Simulation summary

r2SCAN predicts that Ba6Tc3O14 (space group P3) has a magnetic moment of 0.22 μB/atom. r2SCAN predicts that YbCrMnP2 (space group I-4m2) has a nearest-neighbour bond length d(Cr–P) of 2.38 Å, a nearest-neighbour bond length d(Mn–P) of 2.38 Å and a nearest-neighbour bond length d(Yb–P) of 3.06 Å. r2SCAN predicts that Y2ScIn (space group P4/mmm) has an electric field gradient Vzz at In of -2.73 ×10²¹ V/m², an In quadrupolar asymmetry parameter ηQ of 0.00, an In quadrupolar coupling constant CQ (absolute value) of 51.0 MHz and a highest NQR transition frequency for In of 8.50 MHz. r2SCAN predicts that BaCuZn2 (space group R3m) has an occupation n_5p per Ba atom of 6.0, an occupied Ba 5p band center relative to the Fermi level of -14.24 eV, an occupation n_3d per Cu atom of 9.8, an occupied Cu 3d band center relative to the Fermi level of -3.04 eV, an occupation n_3d per Zn atom of 10 and an occupied Zn 3d band center relative to the Fermi level of -7.40 eV. r2SCAN gives La4GeBi (space group C2/c) an occupation n_5d per La atom of 2.2, an occupied La 5d band center relative to the Fermi level of -1.46 eV, an occupation n_4f per La atom of 0.1, an occupied La 4f band center relative to the Fermi level of -1.19 eV, an occupation n_4s per Ge atom of 1.4 and an occupied Ge 4s band center relative to the Fermi level of -8.06 eV. r²SCAN+U gives Tl2Ni2O5 (space group P4/mmm) an unscreened Drude plasma energy of 3.69 eV, a minimum unscreened plasma energy over polarizations of 0.97 eV, an absorptance averaged over the solar spectrum in the opaque limit of 64 %, a T_vis of a 10 nm film of 69 %, a hyperbolic window width of 0.76 eV and a mean ε2 over 800–2500 nm (interband only, no Drude term) of 3.7. r²SCAN+rVV10 shifted to the HSE06 gap predicts that C4H12AlLi (space group P21/c) has a direct optical absorption onset E_onset at 1 μm⁻¹ of 5.90 eV, a calculated absorption onset relative to the band gap of 0.04 eV, a direct optical absorption onset E_onset at 10 μm⁻¹ of 7.06 eV, an α at 589 nm (direct transitions only) of 0.00 per μm and a η_max of an ideal 0.5 μm thick solar cell (direct transitions only) of 0.0 %. r2SCAN predicts that Ca2Pd6Sb (space group C2/m) has a stiffness matrix element C46 of -6.2 GPa. HSE06 predicts that C6H20Br2N2O2 (space group P-1) has a calculated VBM–CBM gap of 6.29 eV. r2SCAN gives YIn (space group Pnma) an unscreened Drude plasma energy of 2.71 eV, a minimum unscreened plasma energy over polarizations of 2.43 eV, a lowest-energy plasmon of 12.26 eV, a −ε′/ε″ (633 nm) of 0.16, an absorptance averaged over the solar spectrum in the opaque limit of 43 % and a T_vis of a 10 nm film of 24 %. r²SCAN+rVV10 gives Eu4Sb2O (space group I4/mmm) a volume-normalized absorption cross section of a small nanosphere in water (400–700 nm) of 10 μm²/μm³ and a volume-normalized absorption cross section of a small nanosphere in water (700–1350 nm) of 7.0 μm²/μm³. r²SCAN+rVV10 gives C17H12N2O3 (space group Cc) an occupation n_2p per C atom of 2.7, an occupied C 2p band center relative to the valence band maximum of -5.15 eV, an occupation n_1s per H atom of 0.7, an occupied H 1s band center relative to the valence band maximum of -6.34 eV, an occupation n_2p per O atom of 4.7 and an occupied O 2p band center relative to the valence band maximum of -3.75 eV. r2SCAN gives RbZn4As3 (space group P4/mmm) an average electron effective mass of 0.23 m₀. r2SCAN gives CaYAu2 (space group P4/mmm) an average volume per atom of 23.0 Å^3/atom. HSE06 gives CsSb(PO4)2 (space group R-3) a calculated minimum vertical gap between the valence and conduction bands of 5.38 eV, a bandgap calculated with spin–orbit coupling (SOC) of 5.23 eV and a calculated smallest same-k valence-to-conduction gap with SOC of 5.38 eV. r²SCAN+SOC predicts that C12H15N3S2 (space group Cc) has a spin-orbit-induced spin splitting in the valence band of 0.00 meV and a conduction band spin-splitting energy of 0.00 meV.